Q: What does PBE0-D3(BJ)//ωB97X-D3(BJ) give for the gas-phase dissociation AlOF2 → AlF2 + O (remark: not checked against measurements)?
A: The 0 K bond dissociation energy is 4.41 eV.